First-principles data

crystal & symmetry & theory & remark & highest phonon wavenumber at q = 0 (without LO–TO splitting) [1/cm] \\
\hline
LaGaOS$_2$ & No. 57 & r²SCAN & without LO-TO splitting & 697 \\
Cu$_3$NbTe$_3$Se & No. 160 & r²SCAN+rVV10 & without LO-TO splitting & 300 \\
beta-FeSe & No. 129 & r²SCAN+rVV10 & without LO-TO splitting & 277 \\
Na3Ca3InP4 & P63mc & r²SCAN & without LO-TO splitting & 334 \\
Zn$_2$MnAl$_3$S$_8$ & No. 166 & r²SCAN & without LO-TO splitting & 429 \\
BaBi3 & Pm-3m & r²SCAN+rVV10 & has imaginary modes; without LO-TO splitting & 112 \\
FeV$_3$O$_8$ & No. 8 & r²SCAN+U & without LO-TO splitting & 935 \\
WGe2 & I4/mmm & r²SCAN & without LO-TO splitting & 270 \\
Co(BF$_4$)$_2$ & No. 15 & r²SCAN+U+rVV10 & without LO-TO splitting & 1261 \\
stannite Cu$_2$BeSnS$_4$ & - & r²SCAN & without LO-TO splitting & 544 \\
RuSbO4 & I41md & r²SCAN & without LO-TO splitting & 747 \\
Na2LuMoO4(PO4) & Ibca & r²SCAN & without LO-TO splitting & 1154 \\
SrCaLaSbO$_6$ & No. 7 & r²SCAN & without LO-TO splitting & 684 \\
TlBaAsS$_4$ & No. 11 & r²SCAN+rVV10 & without LO-TO splitting & 430 \\
Bi$_2$InNbO$_7$ & No. 74 & r²SCAN & has imaginary modes; without LO-TO splitting & 869 \\
Cu$_3$AsO$_4$ & No. 121 & r²SCAN & has imaginary modes; without LO-TO splitting & 702 \\
SrCa2ZnSe4 & Cmcm & r²SCAN+rVV10 & has imaginary modes; without LO-TO splitting & 258 \\
C$_{12}$H$_{10}$Br$_2$FeN$_2$O$_6$ & No. 14 & r²SCAN+rVV10 & without LO-TO splitting & 3428 \\
C$_{16}$H$_{14}$K$_2$N$_6$O$_5$ & No. 5 & r²SCAN+rVV10 & without LO-TO splitting & 3445 \\
Rb$_2$Na$_4$Co$_2$O$_5$ & No. 136 & r²SCAN+U & without LO-TO splitting & 673 \\
SrAgZnF6 & C2/c & r²SCAN & without LO-TO splitting & 456 \\
NiAlW$_2$O$_8$ & No. 1 & r²SCAN+U & without LO-TO splitting & 883 \\
MnCoIrSi & No. 216 & r²SCAN & without LO-TO splitting & 287 \\
Ba$_2$V$_2$O$_7$ & No. 2 & r²SCAN & without LO-TO splitting & 935 \\